{"compound": "Ti2AgAl3", "space_group": "Amm2", "method": "PBEsol", "DOS within ~0.4 eV of E_F [states/eV per atom]": 0.648, "degree of spin polarisation around E_F [%]": -0.82, "highest spin magnetic moment among all atomic sites [μ_B]": 0.153}
{"compound": "Al₅Cu₇Zr", "space_group": "Cm", "system": "neutral vacant copper site (Va_Cu) (site 2 of 3), 26-atom supercell, referenced to the pure elements", "method": "r2SCAN-L", "remark": "doubtful: it includes the strain energy of another functional's geometry", "energy of formation [eV]": 1.4}